Computed values

Mo₅RuIrAl [Pmm2], neutral Ir-on-Ru antisite (Ir_Ru), 32-atom host supercell | r2SCAN-L | N(E) within ~0.4 eV of E_F: 0.635 states/eV per atom
Ti2Pd9Ge [P4/mmm] | r2SCAN | N(E) within ~0.4 eV of E_F: 0.313 states/eV per atom
HfTaPt₂Si₂ [Pmn2₁] | AM05 | N(E) within ~0.4 eV of E_F: 0.457 states/eV per atom
CaMgP₂Se₆, free-standing 2D crystal | LDA | E_vac − E_VBM: 6.36 eV
Mg₂HfO₄ (110) surface [C2/m], slab thickness = 12.6 Å | LAK (remark: doubtful: it includes the strain energy of another functional's geometry) | surface energy γ: 1.60 J/m2
ordered HfPt₆Al₀.₅Ga₀.₅ [I4/mmm] | r2SCAN+SOC | N(E) within ~0.4 eV of E_F: 0.464 states/eV per atom | energy of mixing ΔE_mix (reference states: HfPt₆Ga and HfPt₆Al, both in space group P4/mmm): 0.687 meV/atom
Au₅Sn₄ [I4/m] | BEEF-vdW | calculated band gap E_g: 0.00 eV
orthorhombic copper germanate | optB88-vdW (remark: not the ground state; doubtful) | largest local magnetic moment (spin contribution): 0.074 Bohr magnetons
GdPtSi, (110)-oriented film, ~7 Å thick, outermost Pt replaced by Ni | HSEsol | calculated band gap E_g: 0.00 eV
HfSnGe₂O₈ (100) surface [Cmmm], slab thickness = 9.7 Å | PBEsol | calculated minimum direct band gap: 0.857 eV
Ir₈Rh₂Co (001) surface [C2/m], slab thickness = 11.6 Å | HSE06 (remark: doubtful: it includes the strain energy of another functional's geometry) | surface energy γ: 3.05 J/m2
K₂CaBr₄, (100)-oriented film, ca. 12 Å thick, in the ordered crystal's own setting | r2SCAN | calculated minimum direct band gap: 5.076 eV